DFT results

compound & space group & theory & remark & K/G & speed of longitudinal sound waves [km/s] & vt [km/s] & average elastic wave velocity vm [km/s] & Debye temperature (ΘD) [K] & κL,min [W m⁻¹ K⁻¹] \\
\hline
orthorhombic ScPd2 & Pnma, no. 62 & r²SCAN & metallic, and in good metals electrons carry most of the heat & 3.02 & 4.85 & 2.33 & 2.62 & 307 & 0.82 \\